Calculated properties

When Mg₁₅Sn [#187] is calculated with r2SCAN, the absorption cross section per unit volume of a small sphere in water from 400 to 700 nm is 5.3 μm²/μm³ and the absorption cross section per unit volume of a small sphere in water from 700 to 1350 nm is 1.3 μm²/μm³.
We ran r2SCAN on Hf₂NbB₂ [#127] and found that its absorption cross section per unit volume of a small sphere in water from 400 to 700 nm is 18 μm²/μm³ and its absorption cross section per unit volume of a small sphere in water from 700 to 1350 nm is 5.3 μm²/μm³.
We ran r2SCAN on Sr₂CuZn₄Ge₃ [#115] and found that its absorption cross section per unit volume of a small sphere in water from 400 to 700 nm is 13 μm²/μm³ and its absorption cross section per unit volume of a small sphere in water from 700 to 1350 nm is 7.6 μm²/μm³.
When Ba₂IrPtAl₄ [#38] is calculated with r2SCAN, the absorption cross section per unit volume of a small sphere in water from 400 to 700 nm is 26 μm²/μm³ and the absorption cross section per unit volume of a small sphere in water from 700 to 1350 nm is 7.1 μm²/μm³.